According to DFT (r2SCAN), monoclinic Ta9Sn2Pb in No. 12 has a calculated Eg of 0.00 eV. According to HSE03, InMgBi in F-43m (at 3 GPa) has a calculated Eg of 0.00 eV. According to hybrid DFT (HSE06), monoclinic Sr4O2SBr2 in No. 12 has a calculated Eg of 3.55 eV. At the OFR2 level, monoclinic ZrSn3Te8 in No. 10 shows a calculated Eg of 0.00 eV.